Calculated properties

Task: estimate the DFT-PBEsol result for ordered In$_{0.25}$Al$_{0.75}$P (space group P3m1).
Answer: theoretical E$_g$^dir 1.642 eV

Q: What does MACE-MPA-0 (machine-learned potential) give for NaFePb$_2$O$_6$ (space group R3)?
A: The C$_{44}$ is 43.89 GPa, the ν$_{VRH}$ is 0.289, the longitudinal wave velocity of the polycrystalline aggregate is 4.613 km/s, the polycrystalline shear wave velocity is 2.515 km/s and the Θ$_D$ (elastic) is 351.1 K.

Q: What does LDA (VWN) give for Ga$_2$Zn (space group C2/m) (remark: doubtful)?
A: The mean Fermi speed is 13.20 10⁵ m/s.

Q: What does r²SCAN+SOC give for SrPd (space group R$\bar{3}$m) (remark: doubtful)?
A: The mean Fermi speed is 2.913 10⁵ m/s.

Task: estimate the BLYP+D3(BJ) result for CdSiN$_2$ (space group I$\bar{4}$2d) (at a pressure of 2 GPa).
Answer: volume 12 A^3/atom

Q: What does evGW@r²SCAN give for SiSSe (space group Ima2) (at a pressure of 6 GPa)?
A: The theoretical E$_g$^dir is 3.875 eV.

Task: estimate the optB88-vdW result for BiZn4CsAs2 (space group P4/mmm).
Answer: electronic density of states near the Fermi level (within about 0.2 eV) 0.135 states/eV per atom

Task: estimate the DFT-r2SCAN result for HfPd$_2$ (space group P6/mmm) (remark: without LO-TO splitting).
Answer: highest-frequency Γ mode without LO–TO splitting 217 cm^-1

Q: What does PET-MAD-S 1.6 (machine-learned potential) give for Mo2CuRh (space group P4/mmm)?
A: The Hill-averaged shear modulus G$_H$ is 55.07 GPa, the VRH-averaged elastic modulus E is 153.2 GPa, the C$_{11}$ is 265.0 GPa, the C$_{12}$ is 253.8 GPa, the C$_{13}$ is 181.6 GPa and the C$_{33}$ is 333.4 GPa.

Task: estimate the DFT-HSE06 result for Ga5AlSb6 (space group C222).
Answer: electron band mass 0.05 m0

Task: estimate the DFT-PBEsol result for MoW$_2$Rh$_5$ (space group Amm2).
Answer: formation energy -0.2 eV atom⁻¹

Task: estimate the DFT (LDA) result for InGa2P2Sb (space group Imm2).
Answer: lowest q = 0 optical phonon frequency ν$_{opt}$ (minus sign if imaginary) 38.74 cm^-1